First-principles data

Crystal	Symmetry	Case	Theory	Result
Y<sub>7</sub>Zn<sub>2</sub>H<sub>10</sub>	I4/mmm	(109)-oriented surface	PBEsol	vacuum work function 3.23 eV
TiV5ZnGa	Cmmm	-	r2SCAN	density 6.37 g cm⁻³; energy relative to competing phases 57 meV/atom; E<sub>coh</sub> per atom 4.20 eV/atom; N(E<sub>F</sub>) 0.69 per eV per atom
ZrSnGeO<sub>6</sub>	P4<sub>2</sub>nm	-	r2SCAN+U+rVV10	density 6.17 g cm⁻³
HfInBiSe	C2/c	-	r2SCAN+rVV10	volume 25.5 Å^3/atom